Calculated properties

Q: What does WC give for a neutral vacancy on the Si sublattice (next to 3 Mo, 5 Si and 2 W) in MoW₂Si₆ (space group Fmmm) (27-atom cell)?
A: The DOS near EF (about ±0.4 eV) is 0.346 states/eV per atom.

Task: estimate the r²SCAN result for B2 CuPd (space group Pm-3m) (remark: doubtful).
Answer: DOS near EF (about ±0.4 eV) 0.581 states/eV per atom

Q: What does PBE give for TaMoS4 (space group Pmmn) (remark: doubtful)?
A: The DOS near EF (about ±0.4 eV) is 0.422 states/eV per atom.

Q: What does revTPSS give for Al₃Mo₃Ti (space group R3)?
A: The DOS near EF (about ±0.4 eV) is 0.789 states/eV per atom.

Task: estimate the PBE result for Zr substituting for Ti in Ti2CuAl (space group Cmmm) (6.25% Zr).
Answer: DOS near EF (about ±0.4 eV) 0.947 states/eV per atom

Q: What does PBE give for a neutral vacancy on the N sublattice in NbTiN₂ (space group P6̄m2) (36-atom cell)?
A: The DOS near EF (about ±0.4 eV) is 0.469 states/eV per atom.

Q: What does WC give for Sb substituting for Bi in MnBi (space group P63/mmc) (25% Sb) (remark: doubtful)?
A: The DOS near EF (about ±0.4 eV) is 0.796 states/eV per atom and the near-EF spin polarization is -26.04 %.

Q: What does PBE give for a 2D sheet of V₃NbS₄Se₄?
A: The DOS near EF (about ±0.4 eV) is 0.584 states/eV per atom, the near-EF spin polarization is 24.21 % and the max. atomic spin moment ms is 0.913 μB.